* RuCu9Al2 [P-3m1]: SevenNet-0 (machine-learned potential) lowest zone-center optical phonon frequency (negative if imaginary) 36.72 cm^-1
* K2NaGaP2 [Ibam], +1.5% uniaxial strain along [010]: GLLB-SC (remark: doubtful: the k-points may have missed a band edge, or a crossing of bands) theoretical direct band gap 3.198 eV